Computed values

| crystal | space group | functional | remark | result |
|---|---|---|---|---|
| CsSbS2 | C2/c | DFT (r2SCAN) | without LO-TO splitting | highest-frequency Γ mode without LO–TO splitting 345 1/cm |
| Sr2PbO6S | Cmc21 | hybrid DFT (HSE06) | - | calculated minimum direct band gap 4.10 eV |
| InTeI | Pmmn | derived from perturbation theory for the dielectric response (r2SCAN) | - | refractive index for light polarised along the slowest principal axis 3.22; mean Born dynamical charge on In 3.90 e |
| ThSb2 | I4/mmm | r2SCAN+rVV10 | - | total magnetic moment per atom 0.0 μB per atom |
| YLiTe2 | R-3m | r2SCAN+rVV10 | - | volume per atom 28 Å³ per atom |
| ZnCdHg2Ba | P4/nmm | DFT (r2SCAN) | - | volume per atom 27 Å³ per atom |
| As2P2S4 | C2/c | r2SCAN with independent particles and HSE06's gap, at 589 nm | - | Δn at 589 nm (for hν < direct Eg) 0.046; index of refraction at λ = 589 nm (if hν is below the direct bandgap) 2.55 |
| SnPbMg2Ba | P4/nmm | DFT-PBEsol | - | line resistivity at 8 nm linewidth and 300 K (square cross-section, spin-orbit effects included) 53.7 uOhm cm |